DFT results

Formula	System	Theory	Remark	Result
bare Ni(111) substrate	ordered monolayer of the amine C8H19N (R-NH2 → RNH2*, R = octyl), 1-molecule cell, 3.85 molecules/nm²	rev-vdW-DF2	this kind of calculation missed its lab check; such changes were mostly too negative	change in work function on coating -2.70 eV
bare tetragonal SrTiO3(001), TiO2-ended	ordered monolayer of the amine C12H27N (R-NH2 → RNH2*, R = dodecyl), 1-molecule cell, 3.3 molecules/nm²	optB88-vdW on rev-vdW-DF2 geometries	this kind of calculation missed its lab check; such changes were mostly too negative	change in work function on coating (the step in the vacuum level, with no band bending) -2.25 eV
bare Ag(111) substrate	ordered monolayer of the amine C10H6F17N (R-NH2 → RNH2*, R = 1H,1H,2H,2H-perfluorodecyl), 1-molecule cell, 2.32 molecules/nm²	r2SCAN+rVV10 on rev-vdW-DF2 geometries	this kind of calculation missed its lab check; such changes were mostly too negative	change in work function on coating -0.93 eV
bare (1-102) surface of α-Al2O3	ordered monolayer of the phosphonic acid C6H7O3P (R-PO(OH)2 → RPO3H* + H*, R = phenyl, H* on a surface anion), 2-molecule cell, 4.11 molecules/nm²	optB88-vdW on rev-vdW-DF2 geometries	this kind of calculation missed its lab check; such changes were mostly too negative; protons moved, so the layer isn't quite the equation's product	change in work function on coating (the step in the vacuum level, with no band bending) -0.78 eV
pristine (101) face of TiO2 in the anatase structure	ordered monolayer of the phosphonic acid C7H9O3P (R-PO(OH)2 → RPO3H* + H*, R = benzyl, H* on a surface anion), 2-molecule cell, 3.45 molecules/nm²	BEEF-vdW on rev-vdW-DF2 geometries	this kind of calculation missed its lab check; such changes were mostly too negative	change in work function on coating (the step in the vacuum level, with no band bending) -1.01 eV
bare Ta(110) substrate	ordered monolayer of the sulfonic acid C12H26O3S (R-SO3H → RSO3* + ½ H2, R = dodecyl), 1-molecule cell, 4.35 molecules/nm²	optB88-vdW on rev-vdW-DF2 geometries	this kind of calculation missed its lab check; such changes were mostly too negative; noisy by about 0.05 eV; its size may be too small, as electrons can leak through the layer	change in work function on coating -3.42 eV
bare AlN(10-10) surface	ordered monolayer of the carboxylic acid C7HF5O2 (R-COOH → RCOO* + H*, R = pentafluorophenyl, H* on a surface anion), 2-molecule cell, 3.24 molecules/nm²	BEEF-vdW on rev-vdW-DF2 geometries	this kind of calculation missed its lab check; such changes were mostly too negative	change in work function on coating (the step in the vacuum level, with no band bending) -0.64 eV
bare Pt(111) substrate	ordered monolayer of the carboxylic acid C13H23F3O2 (R-COOH → RCOO* + ½ H2, R = 12,12,12-trifluorododecyl), 1-molecule cell, 5 molecules/nm²	r2SCAN+rVV10 on rev-vdW-DF2 geometries	this kind of calculation missed its lab check; such changes were mostly too negative	change in work function on coating -0.33 eV
clean rutile SnO2 (110) surface	ordered monolayer of the thiol C7H8S (R-SH → RS* + H*, R = benzyl, H* on a surface anion), 2-molecule cell, 4.66 molecules/nm²	BEEF-vdW on rev-vdW-DF2 geometries	this kind of calculation missed its lab check; sensitive to the slab's thickness; such changes were mostly too negative; may be far off, as the layer closes the slab's gap	change in work function on coating (the step in the vacuum level, with no band bending) -2.59 eV
bare RuAl(110)	ordered monolayer of the thiol C11H25NS (R-SH → RS* + ½ H2, R = 11-aminoundecyl), 5.32 molecules per nm², 2 per cell	BEEF-vdW on rev-vdW-DF2 geometries	this kind of calculation missed its lab check; r2SCAN+rVV10's magnetism here may be an artefact; such changes were mostly too negative	change in work function on coating -0.64 eV
bare Rh(111) substrate	ordered monolayer of the sulfonic acid C18H38O3S (R-SO3H → RSO3* + ½ H2, R = octadecyl), 1-molecule cell, 4.02 molecules/nm²	optB88-vdW on rev-vdW-DF2 geometries	this kind of calculation missed its lab check; such changes were mostly too negative; noisy by about 0.05 eV	change in work function on coating -2.63 eV
bare Ir(111)	ordered monolayer of the thiol C6H5F9S (R-SH → RS* + ½ H2, R = 1H,1H,2H,2H-perfluorohexyl), 2.24 molecules per nm², 1 per cell	rev-vdW-DF2	this kind of calculation missed its lab check; such changes were mostly too negative	change in work function on coating -0.49 eV
bare Pd(111) substrate	ordered monolayer of the carboxylic acid C9H18O2 (R-COOH → RCOO* + ½ H2, R = octyl), 1-molecule cell, 3.81 molecules/nm²	optB88-vdW on rev-vdW-DF2 geometries	this kind of calculation missed its lab check; r2SCAN+rVV10's magnetism here may be an artefact; such changes were mostly too negative; noisy by about 0.05 eV	change in work function on coating -1.18 eV
bare TiN(100)	ordered monolayer of the sulfonic acid C18H38O3S (R-SO3H → RSO3* + ½ H2, R = octadecyl), 3.2 molecules per nm², 2 per cell	rev-vdW-DF2	this kind of calculation missed its lab check; such changes were mostly too negative	change in work function on coating 0.53 eV
bare MgO(100) surface	ordered monolayer of the sulfonic acid C8H18O3S (R-SO3H → RSO3* + H*, R = octyl, H* on a surface anion), 2-molecule cell, 4.55 molecules/nm²	optB88-vdW on rev-vdW-DF2 geometries	this kind of calculation missed its lab check; such changes were mostly too negative	change in work function on coating (the step in the vacuum level, with no band bending) 1.32 eV
bare Cu(100) substrate	ordered monolayer of the alcohol C18H38O (R-OH → RO* + ½ H2, R = octadecyl), 2-molecule cell, 4.51 molecules/nm²	optB88-vdW on rev-vdW-DF2 geometries	this kind of calculation missed its lab check; such changes were mostly too negative; noisy by about 0.05 eV	change in work function on coating -1.49 eV